| Crystal | Symmetry | Functional | Remark | Result |
|---|---|---|---|---|
| CsTlTiSe3 | C2/m | r²SCAN+SOC | - | VB spin splitting 0.00 meV; spin-splitting parameter α of the valence band 0.00 eV Å; spin splitting ΔCB 0.00 meV; spin-splitting strength α in the conduction band 0.00 eV Å |
| TaCuSi2 (tantalum copper silicide) | P4/nmm | r2SCAN | - | mean Ta Bader volume 14.1 Å³; mean Cu Bader volume 11.6 Å³; mean Si Bader volume 14.9 Å³ |
| MgSe2 (magnesium selenide) | C2/m | r²SCAN+rVV10 | - | calculated energy band gap 0.10 eV |
| FeAl6Si2 (iron aluminum silicide) | P-62m | r2SCAN | metallic, and in good metals electrons carry most of the heat | K/μ 1.59; vl 7.50 km/s; shear wave velocity 4.38 km/s; mean sound velocity vm 4.86 km/s; T_Debye 585 K; minimum lattice thermal conductivity κ_min 1.5 W/(m K) |